Relaxed structures from a DFT study of AlEt3 adsorbed on fluorinated bixbyite In2O3(111), with 3.4 bridging F per nm²

They can include metastable forms and reference structures, such as a clean host or a free molecule. Learned potentials proposed many of the starting structures, and made any amorphous part.

A slab (AlC6F12H15In48O66), relaxed in r2SCAN+rVV10 with the first 43 atoms held:
148
Lattice="14.3236 0 0 -7.1618 12.4046 0 0 0 30" pbc="T T F"
F 4.151 0.143 5.001
F 12.12 3.526 5
F 5.206 8.733 5
F -0.077 6.39 5.285
F 1.662 9.144 5.285
F -1.592 9.274 5.285
O 3.451 6.006 5.653
O -3.689 6.41 5.653
O 0.231 12.391 5.653
O 8.844 3.03 5.839
O 5.36 3.228 5.839
O 7.274 6.145 5.839
O 10.521 0.148 5.889
O 2.026 3.216 5.889
O 8.93 9.039 5.889
In -1.907 5.341 6.19
In 3.485 8.084 6.189
In -1.586 11.382 6.19
In 3.672 1.929 6.34
In 7.034 1.99 6.258
In 10.812 2.217 6.339
In 9.079 5.097 6.258
In 5.365 5.315 6.258
In 6.994 8.256 6.339
In -0.003 8.269 6.433
In 1.715 5.209 6.535
In -3.512 8.311 6.535
In 1.789 11.287 6.535
In 0.351 2.24 6.654
In -5.401 10.977 6.654
In 5.042 11.591 6.654
O 1.878 0.639 6.799
O 12.827 1.309 6.797
O 6.772 10.455 6.797
O -0.246 4.362 7.107
O 3.502 10.012 7.106
O -3.265 10.432 7.107
O 5.278 0.785 7.202
O 11.001 4.179 7.202
O 5.2 7.438 7.201
O -1.668 7.31 7.318
O 1.661 7.307 7.317
O -0.001 10.191 7.318
O 7.317 2.257 8.32
O 5.457 4.949 8.326
O 8.721 5.214 8.329
O 10.552 1.845 8.527
O 3.479 2.341 8.526
O 7.441 8.218 8.538
O 1.942 4.888 8.708
O -3.917 8.286 8.703
O 1.976 11.631 8.716
O 0.294 2.023 8.832
O -5.565 11.138 8.828
O 5.242 11.637 8.844
In 2.062 0.866 9.14
In 12.534 1.351 9.145
In 6.874 10.186 9.139
In 5.416 1.291 9.201
In 10.495 4.053 9.207
In 5.574 7.063 9.206
In 0.003 4.148 9.309
In -3.584 10.332 9.302
In 7.166 4.134 9.366
In 3.828 4.213 9.446
In 3.553 10.312 9.35
In 8.756 1.202 9.451
In 1.801 6.94 9.49
In 8.902 6.984 9.466
In -2.057 7.399 9.472
In 0.275 10.485 9.484
O -0.283 6.259 9.797
O -1.618 9.535 9.764
O -1.927 3.399 9.921
O 1.903 9.021 9.878
O -3.265 12.374 9.927
O 5.181 9.036 9.951
O 6.877 0.072 10.101
O 10.843 5.934 10.126
O 3.787 6.413 10.14
O 5.601 3.044 10.37
O 8.889 3.327 10.379
O 7.003 6.034 10.38
O 1.667 0.965 11.281
O 12.643 0.958 11.278
O 7.188 10.48 11.278
O 9.139 0.834 11.445
O 3.323 4.03 11.441
O 0.252 3.926 11.501
O 9.028 7.474 11.472
O -3.891 10.213 11.503
O 3.611 10.591 11.616
O 0.321 10.275 11.737
O 1.553 6.939 11.811
O -1.861 7.633 11.805
In -0.322 6.035 11.982
In -1.776 9.705 11.952
In 0.006 0.009 12.132
In -1.709 3.065 12.086
In 5.409 9.431 12.084
In -3.667 12.345 12.097
In 2.012 9.097 12.172
In 7.313 0.026 12.29
In 3.504 5.968 12.289
In -3.664 6.345 12.316
In 10.838 0.175 12.445
In 1.882 2.89 12.423
In 5.241 3.133 12.449
In 8.758 9.295 12.445
In 8.97 2.952 12.455
In 7.288 6.278 12.456
O -2.005 5.062 12.748
O 5.468 5.206 12.85
O -1.793 11.634 12.761
O 7.062 2.113 12.864
O 8.97 5.05 12.875
O 3.932 8.034 12.861
O 3.663 1.831 13.011
O 10.898 2.253 13.005
O 6.932 8.311 13.015
F 0.051 1.881 13.312
F -5.551 11.415 13.31
F 5.552 11.551 13.284
F 2.11 4.692 13.606
F -4.113 8.147 13.636
F 1.92 11.986 13.652
H -0.429 7.859 13.877
H 0.871 9.918 14.307
C 1.371 8.954 14.447
H 0.809 6.838 14.641
Al 3.514 8.327 14.613
C 0.347 7.831 14.653
H 4.017 10.825 15.015
H 5.459 5.884 15.242
H 2.96 5.827 15.298
H 5.47 9.894 15.278
H 1.846 9.174 15.422
C 4.386 9.885 15.44
H -0.187 7.927 15.601
C 3.487 6.695 15.702
C 4.918 6.287 16.102
H 5.5 7.131 16.482
H 2.92 6.964 16.605
H 4.925 5.516 16.878
C 4.109 9.903 16.956
H 3.037 9.951 17.175
H 4.565 10.768 17.445
H 4.494 9.009 17.45

A slab (AlC6F12H15In48O66), relaxed in r2SCAN+rVV10 with the first 43 atoms held:
148
Lattice="14.3236 0 0 -7.1618 12.4046 0 0 0 30" pbc="T T F"
F 4.151 0.143 5.001
F 12.12 3.526 5
F 5.206 8.733 5
F -0.077 6.39 5.285
F 1.662 9.144 5.285
F -1.592 9.274 5.285
O 3.451 6.006 5.653
O -3.689 6.41 5.653
O 0.231 12.391 5.653
O 8.844 3.03 5.839
O 5.36 3.228 5.839
O 7.274 6.145 5.839
O 10.521 0.148 5.889
O 2.026 3.216 5.889
O 8.93 9.039 5.889
In -1.907 5.341 6.19
In 3.485 8.084 6.189
In -1.586 11.382 6.19
In 3.672 1.929 6.34
In 7.034 1.99 6.258
In 10.812 2.217 6.339
In 9.079 5.097 6.258
In 5.365 5.315 6.258
In 6.994 8.256 6.339
In -0.003 8.269 6.433
In 1.715 5.209 6.535
In -3.512 8.311 6.535
In 1.789 11.287 6.535
In 0.351 2.24 6.654
In -5.401 10.977 6.654
In 5.042 11.591 6.654
O 1.878 0.639 6.799
O 12.827 1.309 6.797
O 6.772 10.455 6.797
O -0.246 4.362 7.107
O 3.502 10.012 7.106
O -3.265 10.432 7.107
O 5.278 0.785 7.202
O 11.001 4.179 7.202
O 5.2 7.438 7.201
O -1.668 7.31 7.318
O 1.661 7.307 7.317
O -0.001 10.191 7.318
O 7.316 2.242 8.328
O 5.454 4.938 8.32
O 8.716 5.201 8.325
O 10.556 1.847 8.539
O 3.48 2.341 8.525
O 7.445 8.22 8.525
O 1.917 4.875 8.716
O -3.903 8.275 8.707
O 1.969 11.648 8.703
O 0.291 2.043 8.844
O -5.56 11.133 8.83
O 5.262 11.653 8.83
In 2.063 0.869 9.142
In 12.544 1.355 9.141
In 6.878 10.184 9.139
In 5.423 1.286 9.206
In 10.487 4.044 9.206
In 5.567 7.066 9.201
In -3.572 10.323 9.306
In 3.573 10.337 9.302
In 7.156 4.129 9.366
In -0.01 4.165 9.351
In 3.821 4.216 9.447
In 8.891 6.981 9.443
In 8.756 1.198 9.466
In 1.773 6.918 9.487
In -2.054 7.37 9.49
In 0.27 10.481 9.473
O 1.9 9.032 9.768
O -1.601 9.511 9.799
O -1.932 3.397 9.948
O -0.306 6.237 9.883
O 5.183 9.043 9.926
O -3.254 12.369 9.914
O 6.876 0.041 10.126
O 10.816 5.921 10.137
O 3.779 6.411 10.101
O 5.597 3.039 10.376
O 8.882 3.322 10.381
O 6.994 6.03 10.37
O 12.651 0.946 11.289
O 1.673 0.967 11.27
O 7.158 10.482 11.28
O 3.307 4.066 11.437
O 8.981 7.513 11.438
O 9.116 0.842 11.47
O -3.889 10.221 11.492
O 3.624 10.665 11.504
O 0.196 3.965 11.628
O 1.564 6.979 11.749
O -1.924 7.585 11.826
O 0.375 10.194 11.81
In 2.124 9.082 11.956
In -1.778 9.66 11.984
In -1.714 3.005 12.08
In 5.357 9.407 12.096
In -3.651 12.346 12.078
In -7.15 12.396 12.139
In -0.3 6.093 12.179
In 3.526 6.053 12.287
In 10.566 6.394 12.287
In 0.162 12.4 12.317
In 10.826 0.168 12.447
In 1.9 2.917 12.445
In 8.716 9.334 12.416
In 8.946 2.958 12.457
In 5.232 3.157 12.452
In 7.249 6.298 12.45
O -1.777 11.602 12.749
O -2.204 4.98 12.833
O 3.807 8.136 12.757
O 7.047 2.108 12.874
O 8.929 5.069 12.866
O 5.458 5.227 12.859
O 3.671 1.831 12.999
O 10.879 2.242 13.009
O 6.911 8.317 13.008
F 0.14 1.801 13.315
F -5.556 11.414 13.311
F 5.497 11.507 13.312
F -4.149 8.264 13.589
F 1.947 11.892 13.639
F 2.301 4.735 13.655
H -0.032 8.69 13.869
H 0.998 6.467 14.363
C -0.082 6.594 14.48
Al -1.793 5.157 14.599
C -0.441 8.072 14.679
H -1.523 8.235 14.708
H -1.335 2.599 14.82
H -3.56 7.043 15.245
H 0.994 3.65 15.341
C -1.194 3.484 15.449
H -0.189 6.077 15.455
C -3.145 6.118 15.648
H -0.023 8.479 15.603
H 10.325 5.427 15.716
C 0.208 3.437 16.071
H 12.381 3.342 16.243
H 0.432 2.466 16.521
H 0.319 4.186 16.861
C -2.604 6.383 17.065
H -1.806 7.132 17.058
H -2.191 5.48 17.523
H -3.378 6.758 17.74

A slab (AlC6F12H15In48O66), relaxed in r2SCAN+rVV10 with the first 43 atoms held:
148
Lattice="14.3236 0 0 -7.1618 12.4046 0 0 0 30" pbc="T T F"
F 4.151 0.143 5.001
F 12.12 3.526 5
F 5.206 8.733 5
F -0.077 6.39 5.285
F 1.662 9.144 5.285
F -1.592 9.274 5.285
O 3.451 6.006 5.653
O -3.689 6.41 5.653
O 0.231 12.391 5.653
O 8.844 3.03 5.839
O 5.36 3.228 5.839
O 7.274 6.145 5.839
O 10.521 0.148 5.889
O 2.026 3.216 5.889
O 8.93 9.039 5.889
In -1.907 5.341 6.19
In 3.485 8.084 6.189
In -1.586 11.382 6.19
In 3.672 1.929 6.34
In 7.034 1.99 6.258
In 10.812 2.217 6.339
In 9.079 5.097 6.258
In 5.365 5.315 6.258
In 6.994 8.256 6.339
In -0.003 8.269 6.433
In 1.715 5.209 6.535
In -3.512 8.311 6.535
In 1.789 11.287 6.535
In 0.351 2.24 6.654
In -5.401 10.977 6.654
In 5.042 11.591 6.654
O 1.878 0.639 6.799
O 12.827 1.309 6.797
O 6.772 10.455 6.797
O -0.246 4.362 7.107
O 3.502 10.012 7.106
O -3.265 10.432 7.107
O 5.278 0.785 7.202
O 11.001 4.179 7.202
O 5.2 7.438 7.201
O -1.668 7.31 7.318
O 1.661 7.307 7.317
O -0.001 10.191 7.318
O 7.284 2.257 8.337
O 5.411 4.942 8.344
O 8.714 5.208 8.325
O 10.533 1.849 8.526
O 7.458 8.215 8.523
O 3.473 2.355 8.574
O 1.944 4.871 8.733
O -3.907 8.288 8.704
O 1.958 11.651 8.702
O 0.293 2.014 8.834
O -5.559 11.139 8.832
O 5.26 11.643 8.812
In 12.524 1.349 9.13
In 6.88 10.181 9.127
In 2.054 0.869 9.165
In 5.401 1.306 9.213
In 10.489 4.047 9.208
In 5.582 7.065 9.194
In 0.008 4.127 9.329
In -3.577 10.326 9.305
In 3.573 10.34 9.297
In 7.14 4.148 9.361
In 8.739 1.211 9.459
In 1.784 6.918 9.479
In 8.908 6.98 9.459
In -2.056 7.392 9.465
In 0.27 10.495 9.469
In 3.799 4.218 9.577
O -0.291 6.247 9.787
O 1.897 9.018 9.771
O -1.601 9.526 9.787
O -1.928 3.388 9.921
O 5.188 9.039 9.914
O -3.268 12.364 9.919
O 6.854 0.056 10.128
O 10.847 5.93 10.117
O 3.785 6.425 10.126
O 5.553 3.079 10.402
O 8.867 3.337 10.376
O 7.012 6.047 10.373
O 12.602 0.91 11.231
O 1.654 0.967 11.334
O 7.188 10.473 11.262
O 9.104 0.852 11.455
O 0.269 3.914 11.527
O 9.055 7.484 11.462
O -3.869 10.203 11.512
O 3.615 10.684 11.465
O 3.276 4.176 11.677
O 1.527 6.96 11.83
O -1.857 7.612 11.821
O 0.39 10.21 11.797
In -0.336 6.026 11.964
In 2.123 9.103 11.951
In -1.74 9.665 11.975
In -1.706 3.031 12.085
In 5.396 9.448 12.072
In -3.619 12.309 12.08
In 7.123 12.383 12.122
In 7.329 0.01 12.324
In 3.667 6.181 12.291
In -3.65 6.336 12.316
In 10.829 0.183 12.405
In 7.348 6.305 12.45
In 8.762 9.302 12.447
In 1.885 2.813 12.534
In 8.972 2.96 12.455
In 5.284 3.177 12.493
O -2.012 5.035 12.735
O 3.836 8.226 12.728
O -1.746 11.575 12.778
O 3.801 1.77 12.917
O 7.082 2.118 12.898
O 9.003 5.054 12.881
O 5.558 5.254 12.866
O 10.887 2.243 12.997
O 6.943 8.321 12.998
F -0.276 1.752 13.302
F -5.576 11.395 13.318
F 5.485 11.446 13.291
F -4.114 8.139 13.643
F 1.96 11.891 13.621
F 2.948 6.037 14.37
H 0.468 7.257 14.4
H 1.054 4.276 14.602
C 1.761 3.437 14.671
H 2.822 3.712 14.7
H -0.599 5.853 14.68
C -0.129 6.725 15.155
H 5.295 4.473 15.345
H -0.956 7.385 15.433
H 2.009 1.488 15.565
H 0.354 2.082 15.595
C 1.395 2.379 15.703
H 4.514 2.971 15.864
Al 2.376 5.34 15.854
C 4.918 3.926 16.217
C 0.744 6.308 16.349
H 1.544 2.716 16.736
H 5.783 3.683 16.839
H 1.06 7.208 16.893
C 3.862 4.748 16.975
H 0.137 5.743 17.064
H 4.335 5.648 17.389
H 3.508 4.189 17.848

A slab (AlC6F12H15In48O66), relaxed in r2SCAN+rVV10 with the first 43 atoms held:
148
Lattice="14.3236 0 0 -7.1618 12.4046 0 0 0 30" pbc="T T F"
F 4.151 0.143 5.001
F 12.12 3.526 5
F 5.206 8.733 5
F -0.077 6.39 5.285
F 1.662 9.144 5.285
F -1.592 9.274 5.285
O 3.451 6.006 5.653
O -3.689 6.41 5.653
O 0.231 12.391 5.653
O 8.844 3.03 5.839
O 5.36 3.228 5.839
O 7.274 6.145 5.839
O 10.521 0.148 5.889
O 2.026 3.216 5.889
O 8.93 9.039 5.889
In -1.907 5.341 6.19
In 3.485 8.084 6.189
In -1.586 11.382 6.19
In 3.672 1.929 6.34
In 7.034 1.99 6.258
In 10.812 2.217 6.339
In 9.079 5.097 6.258
In 5.365 5.315 6.258
In 6.994 8.256 6.339
In -0.003 8.269 6.433
In 1.715 5.209 6.535
In -3.512 8.311 6.535
In 1.789 11.287 6.535
In 0.351 2.24 6.654
In -5.401 10.977 6.654
In 5.042 11.591 6.654
O 1.878 0.639 6.799
O 12.827 1.309 6.797
O 6.772 10.455 6.797
O -0.246 4.362 7.107
O 3.502 10.012 7.106
O -3.265 10.432 7.107
O 5.278 0.785 7.202
O 11.001 4.179 7.202
O 5.2 7.438 7.201
O -1.668 7.31 7.318
O 1.661 7.307 7.317
O -0.001 10.191 7.318
O 7.281 2.253 8.342
O 5.419 4.932 8.336
O 8.705 5.197 8.321
O 10.539 1.845 8.532
O 7.458 8.216 8.522
O 3.471 2.353 8.567
O 1.935 4.873 8.738
O -3.904 8.288 8.701
O 1.962 11.654 8.702
O 0.296 2.022 8.835
O -5.559 11.128 8.827
O 5.262 11.647 8.824
In 2.056 0.855 9.137
In 12.532 1.35 9.141
In 6.88 10.179 9.132
In 5.402 1.301 9.212
In 10.487 4.042 9.207
In 5.598 7.065 9.185
In -0.004 4.141 9.342
In -3.572 10.32 9.305
In 3.573 10.34 9.299
In 7.137 4.14 9.367
In 8.912 6.975 9.445
In 8.742 1.209 9.463
In 1.774 6.923 9.482
In -2.051 7.384 9.477
In 0.269 10.496 9.467
In 3.798 4.219 9.553
O -0.295 6.24 9.832
O 1.899 9.033 9.765
O -1.598 9.524 9.788
O -1.929 3.381 9.92
O 5.185 9.035 9.923
O -3.263 12.359 9.915
O 6.858 0.056 10.126
O 10.826 5.934 10.091
O 3.803 6.416 10.091
O 5.526 3.076 10.405
O 8.865 3.329 10.38
O 7.012 6.04 10.368
O 1.655 0.922 11.279
O 12.624 0.929 11.272
O 7.184 10.462 11.267
O 9.1 0.849 11.465
O 9.037 7.481 11.45
O -3.875 10.195 11.508
O 3.62 10.676 11.483
O 0.257 3.908 11.558
O 3.244 4.195 11.676
O 1.589 6.976 11.756
O -1.873 7.615 11.823
O 0.381 10.211 11.8
In 2.116 9.104 11.954
In -1.749 9.667 11.978
In -1.724 3.03 12.092
In -0.336 6.053 12.059
In 5.393 9.443 12.085
In -3.644 12.306 12.076
In 7.137 12.367 12.13
In 3.681 6.199 12.226
In 7.321 0.005 12.321
In 10.641 6.33 12.296
In 10.819 0.174 12.43
In 1.857 2.794 12.429
In 7.335 6.302 12.445
In 8.76 9.292 12.448
In 8.96 2.954 12.462
In 5.245 3.171 12.494
O -2.099 5.008 12.649
O 5.534 5.253 12.826
O 3.83 8.214 12.768
O -1.767 11.595 12.762
O 3.697 1.803 12.926
O 7.048 2.117 12.88
O 8.967 5.043 12.877
O 10.876 2.224 13.014
O 6.934 8.313 13
F -0.021 1.77 13.289
F -5.56 11.389 13.307
F 5.495 11.45 13.3
F -4.139 8.126 13.639
F 1.942 11.877 13.623
H 1.062 5.899 13.811
H -0.132 8.267 14.168
H -0.694 5.606 14.343
F 1.685 3.657 14.382
C 0.263 6.106 14.536
H 3.933 5.103 14.739
H 3.141 6.704 14.795
C 0.176 7.566 14.96
H -1.275 2.576 15.163
H 1.136 7.922 15.341
C 3.643 5.931 15.398
H -2.031 4.114 15.559
H 4.581 6.389 15.727
Al 1.08 4.671 15.762
H -0.55 7.687 15.766
C -1.519 3.248 15.99
C 2.735 5.427 16.523
H 12.068 2.725 16.608
C -0.259 3.646 16.771
H 3.278 4.688 17.123
H 0.212 2.746 17.188
H 2.51 6.253 17.209
H -0.547 4.239 17.65

A slab (AlC6F12H15In48O66), relaxed in r2SCAN+rVV10 with the first 43 atoms held:
148
Lattice="14.3236 0 0 -7.1618 12.4046 0 0 0 30" pbc="T T F"
F 4.151 0.143 5.001
F 12.12 3.526 5
F 5.206 8.733 5
F -0.077 6.39 5.285
F 1.662 9.144 5.285
F -1.592 9.274 5.285
O 3.451 6.006 5.653
O -3.689 6.41 5.653
O 0.231 12.391 5.653
O 8.844 3.03 5.839
O 5.36 3.228 5.839
O 7.274 6.145 5.839
O 10.521 0.148 5.889
O 2.026 3.216 5.889
O 8.93 9.039 5.889
In -1.907 5.341 6.19
In 3.485 8.084 6.189
In -1.586 11.382 6.19
In 3.672 1.929 6.34
In 7.034 1.99 6.258
In 10.812 2.217 6.339
In 9.079 5.097 6.258
In 5.365 5.315 6.258
In 6.994 8.256 6.339
In -0.003 8.269 6.433
In 1.715 5.209 6.535
In -3.512 8.311 6.535
In 1.789 11.287 6.535
In 0.351 2.24 6.654
In -5.401 10.977 6.654
In 5.042 11.591 6.654
O 1.878 0.639 6.799
O 12.827 1.309 6.797
O 6.772 10.455 6.797
O -0.246 4.362 7.107
O 3.502 10.012 7.106
O -3.265 10.432 7.107
O 5.278 0.785 7.202
O 11.001 4.179 7.202
O 5.2 7.438 7.201
O -1.668 7.31 7.318
O 1.661 7.307 7.317
O -0.001 10.191 7.318
O 8.706 5.208 8.346
O 7.282 2.254 8.358
O 5.419 4.952 8.36
O 10.552 1.856 8.562
O 3.481 2.354 8.593
O 7.44 8.19 8.555
O -3.904 8.282 8.707
O 1.962 11.65 8.719
O 0.299 2.027 8.849
O 1.941 4.877 8.755
O -5.555 11.112 8.834
O 5.266 11.645 8.845
In 2.06 0.834 9.103
In 6.88 10.176 9.132
In 5.408 1.29 9.21
In 12.545 1.347 9.157
In 10.497 4.043 9.213
In 5.575 7.063 9.198
In -0.01 4.144 9.303
In -3.566 10.321 9.299
In 3.572 10.339 9.3
In 7.143 4.137 9.372
In 1.762 6.952 9.431
In 8.923 6.981 9.447
In 8.752 1.209 9.48
In -2.054 7.395 9.458
In 0.261 10.502 9.462
In 3.807 4.226 9.552
O -0.275 6.261 9.824
O 1.892 9.026 9.829
O -1.596 9.52 9.807
O 5.176 9.026 9.936
O -3.255 12.355 9.932
O -1.915 3.398 9.965
O 10.858 5.926 10.138
O 3.744 6.427 10.14
O 6.869 0.065 10.15
O 5.527 3.079 10.433
O 8.869 3.346 10.406
O 6.92 5.993 10.456
O 1.653 0.871 11.251
O 12.66 0.953 11.325
O 7.187 10.441 11.297
O 9.114 0.864 11.5
O 9.044 7.471 11.457
O -3.877 10.179 11.524
O 3.642 10.682 11.507
O 0.305 3.937 11.565
O 3.351 4.203 11.774
O 0.365 10.237 11.838
O -1.882 7.621 11.863
In -0.369 6.057 11.986
O 1.472 7.017 11.98
In 2.113 9.17 12.006
In -1.751 9.682 11.988
In -1.708 3.05 12.118
In 5.398 9.425 12.075
In -3.654 12.278 12.085
In 3.458 6.241 12.248
In 7.143 12.356 12.172
In 1.876 2.741 12.264
In -3.638 6.331 12.331
In 0.169 12.403 12.335
In 7.427 6.314 12.441
In 10.843 0.184 12.453
In 8.986 2.951 12.476
In 5.249 3.066 12.495
In 8.755 9.291 12.456
O -1.995 5.035 12.789
O 3.828 8.208 12.799
O -1.777 11.618 12.79
O 7.064 2.109 12.936
O 9.021 5.045 12.941
O 3.631 1.793 12.99
O 10.903 2.241 13.055
O 6.926 8.281 13.055
O 5.63 5.216 13.219
F 0.123 1.827 13.346
F -5.569 11.382 13.357
F 5.519 11.451 13.36
F 1.988 11.843 13.65
F -4.188 8.099 13.685
F 3.381 5.74 14.559
Al 5.026 5.361 14.85
H 5.875 7.191 14.937
H 4.203 8.96 15.126
H 7.14 3.023 15.236
H 8.368 7.358 15.416
H 5.843 9.562 15.365
C 5.064 8.932 15.793
C 5.569 7.504 15.972
H 7.973 8.957 16.029
H 4.832 3.248 16.142
C 6.971 3.584 16.157
C 5.523 4.098 16.233
H 7.705 4.394 16.177
C 8.067 7.908 16.311
H 4.729 6.909 16.371
H 4.777 9.341 16.763
C 6.776 7.357 16.9
H 7.201 2.916 16.99
H 8.883 7.828 17.029
H 5.312 4.523 17.221
H 6.916 6.305 17.16
H 6.533 7.873 17.834

The free adsorbate (AlC6H15), relaxed in r2SCAN+rVV10:
22
AlC6H15
Al -0.128 0.219 -0.329
C -2.921 -0.537 -1.037
C -1.958 0.648 -0.896
H -2.574 -1.25 -1.788
H -3.015 -1.093 -0.101
H -3.928 -0.228 -1.329
H -2.365 1.378 -0.183
H -1.909 1.206 -1.841
C 1.855 -1.924 0.251
C 0.356 -1.635 0.097
H 2.31 -1.292 1.017
H 2.057 -2.962 0.528
H 2.398 -1.728 -0.676
H -0.082 -2.304 -0.655
H -0.17 -1.906 1.024
C 1.409 1.912 1.453
C 1.204 1.635 -0.05
H 0.49 2.266 1.929
H 1.722 1.015 1.993
H 2.171 2.674 1.635
H 2.164 1.341 -0.49
H 0.915 2.563 -0.555
